rhombohedral LaAlO3 in R-3c, N on O's site, net spin 2 μB at charge +1 and 1 μB at charge 0; r2SCAN (remark: one charge is never the lowest (negative U); the spin is unsure; this method missed its lab check); (+1/0) defect level above the top of the valence band 0.63 eV; (+1/0) defect level below the bottom of the conduction band 3.76 eV
NHN* → N₂* + H* on Rh(100); r2SCAN+rVV10//rev-vdW-DF2 (remark: the same calculation in rev-vdW-DF2 missed its lab check); activation energy (Ea) relative to the adsorbed reactant state 0.84 eV
periclase (magnesium oxide), B dopant on a Mg site neighboring a N dopant on an O site, charge +1, spin 1/2, about Cs symmetry, nucleus: N with 1 B at 1.44 Å and 5 Mg at 2.23 to 2.50 Å, part of the defect and with the most spin; HSE06 (remark: this charge is never the stable one); isotropic ¹⁴N hfcc 19.2 MHz; ¹⁴N anisotropic hyperfine constant b (A∥ = a + 2b) 36.4 MHz; ¹⁴N quadrupole coupling constant e²qQ/h 5.37 MHz; η_EFG 0.29; net unpaired spin inside the atomic Voronoi polyhedron 0.756 electrons; s-orbital spin population in the atom's PAW sphere 0.017 electrons
In-Ga-Zn oxide (amorphous, 3:1:1 metal atomic ratio), O atom (neighbours Ga at 1.90 Å (which has 4 O), Zn at 2.01 Å (4 O), In at 2.17 Å (5 O), In at 2.28 Å (6 O)), defect-free, melt-quenched sample 6; HSE06 ΔSCF on r2SCAN geometries (remark: not checked against measurements; a learned potential made the glass); O 1s chemical shift in binding energy, referenced to the average of all O sites in the defect-free film 0.47 eV
reaction Al(CH3)3* → Al(CH3)2* + CH3* on Al-terminated RuAl(100) precovered with 3.1 (Cp) per nm², slab cell with a surface area of 1.61 nm²; harmonic transition-state theory on RPBE//rev-vdW-DF2 (remark: the barrier may be far too high, as the path may not begin at the reactant's lowest pose; the reactant is unbound in this method, so this means little); 200 °C forward rate constant, log10(k/s⁻¹) -18.7; 300 °C forward rate constant, log10(k/s⁻¹) -13.8; 400 °C forward rate constant, log10(k/s⁻¹) -10.2
wurtzite aluminum nitride in P6₃mc, #186, Si dopant on an Al site neighboring a Zr dopant on an Al site, charge 0, spin 1, about C1 symmetry, nucleus: Al with 4 N at 1.84 to 1.90 Å, 3.22 Å from the atom with the most spin; PBEsol on HSE06 geometries; ²⁷Al nuclear quadrupole coupling constant (NQCC) -2.77 MHz; net unpaired spin inside the atomic Voronoi polyhedron 0.018 electrons
tetragonal hafnium silicate in I4₁/amd, #141, Y dopant on a Hf site, charge 0, spin 1/2, about C1 symmetry, nucleus: Y with 8 O at 2.21 to 2.39 Å, part of the defect, 4.8 Å from the atom with the most spin; PBEsol on HSE06 geometries (remark: the defect's images may have set the spin's place; the isotropic part lacks core polarization); isotropic hyperfine constant a of yttrium-89 -1.27 MHz; ⁸⁹Y dipolar hyperfine coupling constant T (A∥ = A_iso + 2T) -1.01 MHz
third stable intermediate on the aqueous hydrolysis pathway for Si-O bond breaking in Si(OSiH₃)(OH)₂-OH as a cluster model of SiO₂, 3 further explicit waters, in pure water, associative path; at this point: adduct; ωB97M-V/SMD//B3LYP-D4; Si–O(leaving group) Wiberg bond index 0.36; central Si atomic charge (IAO) 1.88 e; IAO atomic charge on the departing O atom -0.71 e